## Ag6InSn (P4/mmm), neutral Ag vacancy (next to 8 Ag and 4 In), 32-atom cell
RPBE results
remark: doubtful
N(E) within ~0.4 eV of EF: 0.314 states/eV per atom

## ordered SnSSe₀.₅Te₀.₅ (#156), I_Te, +1% biaxial strain in the (0001) plane (indexed on the ordered cell), 1 in 4
PBE+D3(BJ) results
N(E) within ~0.4 eV of EF: 0.243 states/eV per atom